{"compound": "amorphous SiO2 with a surface OH density of 4.1 nm⁻²", "system": "C atom (in a molecule with no bond to the surface; bonded to 3 H and C; C-C 1.52 Å; one of 2 alike) of intact adsorbed Zr(NEtMe)4, at a coverage of 0.69/nm²", "method": "HSE06 ΔSCF on r2SCAN+rVV10 geometries", "remark": "not checked against measurements; one small patch, and a learned potential made the glass; the surface is metastable, as it has a lower form; at best metastable, as a reacted form is lower", "core-level C 1s binding-energy shift (relative to C bonded to 3 H and C in gaseous Zr(NEtMe)4) [eV]": 0.04}